Computed values

Crystal	Case	Theory	Remark	Result
gaseous SiHBr3	name: tribromosilane	binary-encounter-Bethe (BEB) theory on G0W0 levels//ωB97X-D3(BJ)	not checked against measurements	total electron-impact ionization cross section at 12 eV 0.473 Å²; total electron-impact ionization cross section at 15 eV 3.02 Å²; total electron-impact ionization cross section at 20 eV 7.20 Å²; total electron-impact ionization cross section at 30 eV 12.3 Å²; total electron-impact ionization cross section at 50 eV 15.6 Å²; total electron-impact ionization cross section at 70 eV 15.7 Å²
gaseous NiHBr	name: bromohydridonickel	binary-encounter-Bethe (BEB) theory on G0W0 levels//ωB97X-D3(BJ)	not checked against measurements	total electron-impact ionization cross section at 12 eV 0.462 Å²; total electron-impact ionization cross section at 15 eV 1.71 Å²; total electron-impact ionization cross section at 20 eV 3.56 Å²; total electron-impact ionization cross section at 30 eV 5.86 Å²; total electron-impact ionization cross section at 50 eV 7.61 Å²; total electron-impact ionization cross section at 70 eV 7.95 Å²
gaseous IrF3(OH)	name: trifluoro(hydroxo)iridium	binary-encounter-Bethe (BEB) theory on G0W0 levels//ωB97X-D3(BJ)	not checked against measurements	total electron-impact ionization cross section at 12 eV 0.0158 Å²; total electron-impact ionization cross section at 15 eV 0.448 Å²; total electron-impact ionization cross section at 20 eV 2.21 Å²; total electron-impact ionization cross section at 30 eV 5.49 Å²; total electron-impact ionization cross section at 50 eV 8.79 Å²; total electron-impact ionization cross section at 70 eV 10.1 Å²
gaseous GaCl3(py)	name: trichloro(pyridine)gallium	binary-encounter-Bethe (BEB) theory on G0W0 levels//ωB97X-D3(BJ)	not checked against measurements	total electron-impact ionization cross section at 12 eV 0.675 Å²; total electron-impact ionization cross section at 15 eV 3.85 Å²; total electron-impact ionization cross section at 20 eV 9.48 Å²; total electron-impact ionization cross section at 30 eV 17.4 Å²; total electron-impact ionization cross section at 50 eV 23.8 Å²; total electron-impact ionization cross section at 70 eV 25.2 Å²
gaseous C2H2	name: acetylene	binary-encounter-Bethe (BEB) theory on G0W0 levels//ωB97X-D3(BJ)	not checked against measurements	total electron-impact ionization cross section at 12 eV 0.113 Å²; total electron-impact ionization cross section at 15 eV 0.718 Å²; total electron-impact ionization cross section at 20 eV 1.64 Å²; total electron-impact ionization cross section at 30 eV 3.13 Å²; total electron-impact ionization cross section at 50 eV 4.34 Å²; total electron-impact ionization cross section at 70 eV 4.57 Å²
gaseous WF5(NEtMe)	name: (ethylmethylamido)pentafluorotungsten	binary-encounter-Bethe (BEB) theory on G0W0 levels//ωB97X-D3(BJ)	not checked against measurements	total electron-impact ionization cross section at 12 eV 0.143 Å²; total electron-impact ionization cross section at 15 eV 0.753 Å²; total electron-impact ionization cross section at 20 eV 4.25 Å²; total electron-impact ionization cross section at 30 eV 10.7 Å²; total electron-impact ionization cross section at 50 eV 17.1 Å²; total electron-impact ionization cross section at 70 eV 19.4 Å²
gaseous SiHCl2Br	name: bromodichlorosilane	binary-encounter-Bethe (BEB) theory on G0W0 levels//ωB97X-D3(BJ)	not checked against measurements	total electron-impact ionization cross section at 12 eV 0.140 Å²; total electron-impact ionization cross section at 15 eV 1.84 Å²; total electron-impact ionization cross section at 20 eV 5.44 Å²; total electron-impact ionization cross section at 30 eV 10.1 Å²; total electron-impact ionization cross section at 50 eV 13.5 Å²; total electron-impact ionization cross section at 70 eV 13.9 Å²
gaseous AlOF	name: fluorooxoaluminium	binary-encounter-Bethe (BEB) theory on G0W0 levels//ωB97X-D3(BJ)	not checked against measurements	total electron-impact ionization cross section at 12 eV 0.243 Å²; total electron-impact ionization cross section at 15 eV 0.945 Å²; total electron-impact ionization cross section at 20 eV 2.06 Å²; total electron-impact ionization cross section at 30 eV 3.77 Å²; total electron-impact ionization cross section at 50 eV 5.31 Å²; total electron-impact ionization cross section at 70 eV 5.78 Å²
gaseous GaCl3(OH2)	name: aquatrichlorogallium	binary-encounter-Bethe (BEB) theory on G0W0 levels//ωB97X-D3(BJ)	not checked against measurements	total electron-impact ionization cross section at 12 eV 0.105 Å²; total electron-impact ionization cross section at 15 eV 2.11 Å²; total electron-impact ionization cross section at 20 eV 5.62 Å²; total electron-impact ionization cross section at 30 eV 10.3 Å²; total electron-impact ionization cross section at 50 eV 14.1 Å²; total electron-impact ionization cross section at 70 eV 14.9 Å²
gaseous RuO2F	name: fluorodioxoruthenium	binary-encounter-Bethe (BEB) theory on Hartree-Fock orbitals with an ωB97M-V threshold	not checked against measurements; its ionization threshold is unsure; Hartree-Fock's electronic state differs from DFT's, so it's rougher	total electron-impact ionization cross section at 12 eV 0.0311 Å²; total electron-impact ionization cross section at 15 eV 0.273 Å²
gaseous ZrCl4(NMe3)	name: tetrachloro(trimethylamine)zirconium	binary-encounter-Bethe (BEB) theory on G0W0 levels//ωB97X-D3(BJ)	not checked against measurements	total electron-impact ionization cross section at 12 eV 0.390 Å²; total electron-impact ionization cross section at 15 eV 3.93 Å²; total electron-impact ionization cross section at 20 eV 10.8 Å²; total electron-impact ionization cross section at 30 eV 20.3 Å²; total electron-impact ionization cross section at 50 eV 27.8 Å²; total electron-impact ionization cross section at 70 eV 29.1 Å²
gaseous ZnH(vinyl)	name: hydrido(vinyl)zinc	binary-encounter-Bethe (BEB) theory on G0W0 levels//ωB97X-D3(BJ)	not checked against measurements	total electron-impact ionization cross section at 12 eV 0.496 Å²; total electron-impact ionization cross section at 15 eV 1.55 Å²; total electron-impact ionization cross section at 20 eV 3.36 Å²; total electron-impact ionization cross section at 30 eV 5.97 Å²; total electron-impact ionization cross section at 50 eV 8.09 Å²; total electron-impact ionization cross section at 70 eV 8.61 Å²
gaseous IrO2	name: iridium dioxide	binary-encounter-Bethe (BEB) theory on G0W0 levels//ωB97X-D3(BJ)	not checked against measurements	total electron-impact ionization cross section at 12 eV 0.121 Å²; total electron-impact ionization cross section at 15 eV 0.986 Å²; total electron-impact ionization cross section at 20 eV 2.80 Å²; total electron-impact ionization cross section at 30 eV 5.36 Å²; total electron-impact ionization cross section at 50 eV 7.65 Å²; total electron-impact ionization cross section at 70 eV 8.34 Å²
gaseous FeBr2	name: iron dibromide	binary-encounter-Bethe (BEB) theory on G0W0 levels//ωB97X-D3(BJ)	not checked against measurements	total electron-impact ionization cross section at 12 eV 0.532 Å²; total electron-impact ionization cross section at 15 eV 2.60 Å²; total electron-impact ionization cross section at 20 eV 5.54 Å²; total electron-impact ionization cross section at 30 eV 9.05 Å²; total electron-impact ionization cross section at 50 eV 11.5 Å²; total electron-impact ionization cross section at 70 eV 11.8 Å²
gaseous In(CF3)3	name: tris(trifluoromethyl)indium	binary-encounter-Bethe (BEB) theory on G0W0 levels//ωB97X-D3(BJ)	not checked against measurements	total electron-impact ionization cross section at 12 eV 0.0636 Å²; total electron-impact ionization cross section at 15 eV 0.447 Å²; total electron-impact ionization cross section at 20 eV 2.39 Å²; total electron-impact ionization cross section at 30 eV 7.75 Å²; total electron-impact ionization cross section at 50 eV 14.2 Å²; total electron-impact ionization cross section at 70 eV 17.0 Å²
gaseous SnCl2Br2	name: dibromodichlorotin	binary-encounter-Bethe (BEB) theory on G0W0 levels//ωB97X-D3(BJ)	not checked against measurements	total electron-impact ionization cross section at 12 eV 0.200 Å²; total electron-impact ionization cross section at 15 eV 2.91 Å²; total electron-impact ionization cross section at 20 eV 7.70 Å²; total electron-impact ionization cross section at 30 eV 13.6 Å²; total electron-impact ionization cross section at 50 eV 17.8 Å²; total electron-impact ionization cross section at 70 eV 18.1 Å²